compound & symmetry & system & method & remark & result \\
\hline
Ga$_3$N$_2$P & Imm2 & - & HSE & - & cell volume per atom 13.9 Å3/atom \\
GeSi9C2 & Pmm2 & P substituting for Si (site 2 of 9), 1 in 36 & r²SCAN & - & DOS near E$_F$ (about ±0.4 eV) 0.114 states/eV per atom \\
Pt$_7$Ga$_2$Sn(100) & I4/mmm & 6.1 Å film & HSE & - & calculated energy gap 0.00 eV \\
Cu$_2$CdSnSSe$_3$ & Cm & Te-for-Se substitution (site 2 of 2), 1 in 12 & r²SCAN & - & ΔE$_{sub}$ 0.52 eV \\
ordered CdS$_{0.4}$Se$_{0.6}$ & Cm & Li-for-Cd substitution (site 4 of 5), 1 in 15 & r²SCAN & - & lattice parameter a 7.358 Å; b-axis lattice constant 4.246 Å; lattice parameter c 17.52 Å; doped-site bond distance d$_{avg}$, averaged over the 4 nearest neighbours 2.521 Å; ΔV/V (per-atom volumes) -1.263 % \\
Ta$_2$Rh$_5$Ni & Pbam & neutral Rh monovacancy (site 3 of 3), 32-atom cell, from the pure elements & vdW-DF2 & doubtful: it includes the strain energy of another functional's geometry & E$_{form}$ 1.07 eV \\
Mg$_4$NiAu$_2$(10$\bar{1}$0) & R$\bar{3}$m & 3.9 Å film & vdW-DF-cx & - & work function 3.18 eV \\
Ba$_2$GaSe & Cmcm & - & vdW-DF-C09 & doubtful: it includes the strain energy of another functional's geometry & E$_{form}$ -1.32 eV per atom \\
TiAu$_4$ & C2/m & Cd-for-Au substitution, 1 in 24 & r2SCAN+SOC & doubtful: it includes the strain energy of another functional's geometry & ΔE$_{sub}$ 0.45 eV \\
LaPd$_2$SbP & Cmme & Li-for-Pd substitution (5-fold site), 1 in 12 & r2SCAN+SOC & doubtful: it includes the strain energy of another functional's geometry & ΔE$_{sub}$ 0.61 eV \\
TiNbRh$_6$In$_4$ & I4/mmm & - & HSE & - & cell volume per atom 16.2 Å3/atom \\
CdGaNO & Pca21 & In substituting for Ga, 1 in 8 & GGA-PBEsol & - & calculated maximum gap around the Fermi energy 0.410 eV; calculated ε(lowest unoccupied) − ε(highest occupied) 0.410 eV \\
Sc$_2$VRh$_5$B$_2$ & P4/mbm & neutral Rh-on-vanadium antisite, 40-atom cell & HSEsol & - & DOS near E$_F$ (about ±0.4 eV) 0.254 states/eV per atom; degree of spin polarisation around E$_F$ 14.91 %; total spin moment m$_s$ of the cell 5.752 Bohr magnetons; maximum atom-resolved spin moment 1.720 Bohr magnetons \\
MgAu$_{14}$Al & P4/mmm & Pt-for-Au substitution (site 4 of 5), 1 in 28 & r²SCAN & - & DOS near E$_F$ (about ±0.4 eV) 0.312 states/eV per atom \\
K$_4$Ru$_2$OCl$_{10}$ & I4/mmm & Se-for-Cl substitution (1-fold site), 1 in 20 & GGA-PBEsol & doubtful: it relaxed to a cell whose proportions differ from the given one's by over 8% & ΔE$_{sub}$ 2.25 eV \\
CaRuCuSi$_2$(100) & I$\bar{4}$m2 & 8.0 Å film & DFT-LDA & - & work function 4.14 eV \\
Au2Cu3 & R-3m & (0001) surface, 7.1 Å film & r2SCAN+rVV10 & doubtful & DOS near E$_F$ (about ±0.2 eV) 0.211 states/eV per atom \\
4H hexagonal Ag(11$\bar{2}$0) & - & 8.6 Å film & GGA-PBEsol & doubtful & DOS near E$_F$ (about ±0.2 eV) 0.146 states/eV per atom \\
MnPt$_5$P & P4/mmm & neutral native P interstitial, 28-atom cell & HSE & - & DOS near E$_F$ (about ±0.4 eV) 0.217 states/eV per atom; degree of spin polarisation around E$_F$ -8.10 %; total spin moment m$_s$ of the cell 18.86 Bohr magnetons; maximum atom-resolved spin moment 4.411 Bohr magnetons \\
CaAg$_6$Al$_6$ & C2/m & In-for-Ag substitution (site 3 of 3), 1 in 12 & r2SCAN+D3(BJ)-ATM & doubtful: it includes the strain energy of another functional's geometry & ΔE$_{sub}$ 0.69 eV \\
La$_3$Pd$_3$Ge(010) & Imm2 & 10.8 Å film & r²SCAN & - & work function 3.18 eV \\
Sc$_2$Nb$_2$BiAs & Cmcm & - & r²SCAN & - & DOS near E$_F$ (about ±0.4 eV) 0.662 states/eV per atom; formation energy referenced to the I4/mmm phases of ScNbBi and ScNbAs 57.52 meV atom⁻¹ \\
6H-BaRuO3 & P63/mmc & - & r²SCAN & - & DOS near E$_F$ (about ±0.4 eV) 0.642 states/eV per atom \\
W$_2$Co(101) & I4/mcm & 5.5 Å film & GGA-PBEsol & - & DOS near E$_F$ (about ±0.2 eV) 1.250 states/eV per atom \\
Hf$_2$TiCrN$_4$ & I$\bar{4}$m2 & - & r²SCAN & - & degree of spin polarisation around E$_F$ 23.90 %; maximum atom-resolved spin moment 2.806 Bohr magnetons \\
LuSc5IrO12 & P1 & - & r²SCAN & - & net magnetic moment μ 0.16 μ_B/atom \\
La$_3$Ni$_2$N$_3$Sb$_2$ & I4/mmm & - & r2SCAN+rVV10 & - & calculated energy gap 0.00 eV \\
GeAs$_2$Te$_4$ & R$\bar{3}$m & Re-for-Ge substitution, 1 in 4 & GGA-PBEsol & doubtful: the moment doesn't fit the electron count, so bands are partly filled on this k-mesh & total spin moment m$_s$ of the cell 1.304 Bohr magnetons; maximum atom-resolved spin moment 1.023 Bohr magnetons \\
Tl$_3$PO$_4$ & P6$_3$ & Ge-for-P substitution, 1 in 4 & GGA-PBEsol & - & ΔE$_{sub}$ 4.40 eV \\
ordered In$_{0.5}$Ga$_{1.5}$NSb(11$\bar{2}$0) & R3m & 7.6 Å film & GGA-PBEsol & - & electron affinity 4.43 eV \\
Pb6SnS3Se4 & P1 & neutral Pb vacancy (site 2 of 6), 28-atom cell, from the pure elements & MS-PBEl & doubtful: it includes the strain energy of another functional's geometry & E$_{form}$ 1.01 eV \\
ScMnGe & P4/nmm & (001) surface, 20.2 Å film & DFT-LDA & - & work function 3.31 eV \\